Computed values

## (110) tetragonal AlNbRu2 surface in P4/mmm, #123, 6.6 Å thick
DFT-PBE results
electron work function: 4.64 eV

## orthorhombic Si2TiZr in Pmc21, #26
DFT-r2SCAN results
DOS near E_F (about ±0.2 eV): 0.271 states/eV per atom

## trigonal AgAu3In in P3m1, #156, neutral In antisite on the Au site (next to 3 Ag, 6 Au and 2 In), 30-atom cell, μ_i = μ_i(pure element)
r2SCAN+rVV10 results
remark: doubtful: it includes the strain energy of another functional's geometry
E_f: -0.16 eV

## rhombohedral Bi2FeO6Sc in R3, #146
DFT-HSE06 results
remark: not the ground state
largest single-site spin moment (m_max): 4.195 μ_B

## (11-20) trigonal AlAs2Ga2P surface in P3m1, #156, 5.9 Å thick
HSE06@PBE results
calculated VBM–CBM gap: 0.91 eV

## AlInO3 in P63/mmc, (10-10) surface, 5.6 Å film
optB88-vdW results
remark: doubtful: it includes the strain energy of another functional's geometry
surface energy γ: 1.07 J m-2

## MgZn5S6 in P3m1, P substituting for S (site 4 of 6), 1 in 18
DFT-HSE06 results
calculated width of the largest electronic gap close to E_F: 2.324 eV
calculated HOMO-LUMO energy gap ΔE_HL: 0.000 eV
total spin moment per cell: 1 μ_B
largest single-site spin moment (m_max): 0.312 μ_B

## monoclinic As2Ga4PSb in Cm, #8
PET-OMAD-S (machine-learned potential) results
B_0: 62 GPa

## (11-20) hexagonal ClCu2N2Sc surface in P-6m2, #187, 7.9 Å thick
AM05 results
electron work function: 4.47 eV

## ZrTaCN in P3m1, (11-20) surface, 4.7 Å film
MACE-MPA-0 (machine-learned potential) results
surface energy γ: 2.64 J m-2

## SnSi in I-4m2
PET-OMAD-S (machine-learned potential) results
mixing enthalpy (reference states: Sn and Si, both in space group I41/amd): 193.1 meV atom⁻¹

## trigonal Cd2SeTe in P3m1, #156
PET-MAD-S 1.6 (machine-learned potential) results
average volume per atom: 32.0 A^3/atom